Simulation summary

Task: estimate the DFT-r2SCAN result for monoclinic Ba₂Ag₅LaSe₅S [Cm, No. 8] ((010) in-plane biaxial strain of -1%).
Answer: longest Ba bond length in the first coordination shell 3.363 Å and ε_⊥ (normal to the (010) plane) 0.813 %

Q: What does DFT-r2SCAN give for monoclinic BaCF [C2/m, No. 12] ((001) in-plane biaxial strain of -1.2%)?
A: The longest Ba bond length in the first coordination shell is 2.953 Å and the ε_⊥ (normal to the (001) plane) is 1.288 %.